Calculated properties

compound & symmetry & system & method & remark & result \\
\hline
cubic Y$_2$O$_3$ & Ia-3 & Ni on the Y site, lowest formation energy configuration for each q & HSE06 hybrid DFT & not checked against measurements & change in formation energy at a hydrostatic volume change of -1.5% (charge +1, Fermi level at the valence band top) -274 meV; change in formation energy at a hydrostatic volume change of +1.5% (charge +1, Fermi level at the valence band top) 258 meV; change in formation energy at -2% biaxial strain in the (001) plane in the most favourable orientation (charge +1, Fermi level at the valence band top) -347 meV; change in formation energy at +2% biaxial strain in the (001) plane in the most favourable orientation (charge +1, Fermi level at the valence band top) 399 meV; change in formation energy at -1% strain under uniaxial stress along [110] in the most favourable orientation (charge +1, Fermi level at the valence band top) -85 meV; change in formation energy at +1% strain under uniaxial stress along [110] in the most favourable orientation (charge +1, Fermi level at the valence band top) 62 meV \\
zinc-blende ZnS & F-43m & Ge on the Zn site, lowest formation energy configuration for each q & HSE06 hybrid DFT & not checked against measurements & change in formation energy at a hydrostatic volume change of -1.5% (charge +1, Fermi level at the valence band top) 72 meV; change in formation energy at -2% biaxial strain in the (001) plane (charge +1, Fermi level at the valence band top) 131 meV \\
zinc-blende Si$_{0.5}$Ge$_{0.5}$ & - & interstitial Co atom, ordered alloy, ground-state structure in each charge state & HSE06 hybrid DFT & not checked against measurements & change in formation energy at a hydrostatic volume change of -1.5% (charge +1, Fermi level at the valence band top) 47 meV; change in formation energy at a hydrostatic volume change of +1.5% (charge +1, Fermi level at the valence band top) -44 meV; change in formation energy at -2% biaxial strain in the (001) plane (charge +1, Fermi level at the valence band top) 181 meV; change in formation energy at +2% biaxial strain in the (001) plane (charge +1, Fermi level at the valence band top) 97 meV; change in formation energy at -1% strain under uniaxial stress along [110] (charge +1, Fermi level at the valence band top) 90 meV; change in formation energy at +1% strain under uniaxial stress along [110] (charge +1, Fermi level at the valence band top) 23 meV \\
Mo & - & substitutional Fe & DFT (PBEsol) & this method missed its lab check & change in formation energy at a hydrostatic volume change of -1.5% -96 meV; change in formation energy at a hydrostatic volume change of +1.5% 88 meV; change in formation energy at -2% biaxial strain in the (110) plane -156 meV; change in formation energy at +2% biaxial strain in the (110) plane 112 meV; change in formation energy at -1% strain under uniaxial stress along [100] -34 meV; change in formation energy at +1% strain under uniaxial stress along [100] 26 meV \\
GaN & - & defect pair of P on the N site and an interstitial F atom, lowest formation energy configuration for each q & HSE06 hybrid DFT & not checked against measurements & change in formation energy at a hydrostatic volume change of -1.5% (charge +3, Fermi level at the valence band top) 491 meV; change in formation energy at a hydrostatic volume change of +1.5% (charge +3, Fermi level at the valence band top) -484 meV; change in formation energy at -2% biaxial strain in the (001) plane (charge +3, Fermi level at the valence band top) 1357 meV; change in formation energy at +2% biaxial strain in the (001) plane (charge +3, Fermi level at the valence band top) -905 meV; change in formation energy at -1% strain under uniaxial stress along [100] in the most favourable orientation (charge +3, Fermi level at the valence band top) 299 meV; change in formation energy at +1% strain under uniaxial stress along [100] in the most favourable orientation (charge +3, Fermi level at the valence band top) -206 meV \\
alpha-quartz GeO$_2$ & P3$_1$21 & B on the Ge site, lowest formation energy configuration for each q & HSE06 hybrid DFT & not checked against measurements & change in formation energy at a hydrostatic volume change of -1.5% (charge -1, Fermi level at the valence band top) -70 meV; change in formation energy at a hydrostatic volume change of +1.5% (charge -1, Fermi level at the valence band top) 69 meV; change in formation energy at -2% biaxial strain in the (001) plane (charge -1, Fermi level at the valence band top) -121 meV; change in formation energy at +2% biaxial strain in the (001) plane (charge -1, Fermi level at the valence band top) 96 meV; change in formation energy at -1% strain under uniaxial stress along [100] in the most favourable orientation (charge -1, Fermi level at the valence band top) -28 meV; change in formation energy at +1% strain under uniaxial stress along [100] in the most favourable orientation (charge -1, Fermi level at the valence band top) -2 meV \\
alpha-Al2O3 & R-3c & N on O's site next to a vacancy of Al, in its lowest form at each charge & HSE06 hybrid DFT & the supercell may bias an open shell's anisotropy; not checked against measurements & change in formation energy at a hydrostatic volume change of -1.5% (charge -3, Fermi level at the valence band top) 205 meV; change in formation energy at a hydrostatic volume change of +1.5% (charge -3, Fermi level at the valence band top) -219 meV; change in formation energy at -2% biaxial strain in the (001) plane (charge -3, Fermi level at the valence band top) 93 meV; change in formation energy at +2% biaxial strain in the (001) plane (charge -3, Fermi level at the valence band top) -856 meV; change in formation energy at -1% strain under uniaxial stress along [100] in the most favourable orientation (charge -3, Fermi level at the valence band top) 8 meV; change in formation energy at +1% strain under uniaxial stress along [100] in the most favourable orientation (charge -3, Fermi level at the valence band top) -154 meV \\
β-Si$_3$N$_4$ & - & defect pair of Al on the Si site and a N vacancy, lowest formation energy configuration for each q & HSE06 hybrid DFT & not checked against measurements & change in formation energy at a hydrostatic volume change of -1.5% (charge 0) -16 meV; change in formation energy at a hydrostatic volume change of +1.5% (charge 0) -3 meV; change in formation energy at -2% biaxial strain in the (001) plane (charge 0) -212 meV; change in formation energy at +2% biaxial strain in the (001) plane (charge 0) 19 meV; change in formation energy at -1% strain under uniaxial stress along [100] in the most favourable orientation (charge 0) -42 meV; change in formation energy at +1% strain under uniaxial stress along [100] in the most favourable orientation (charge 0) -16 meV \\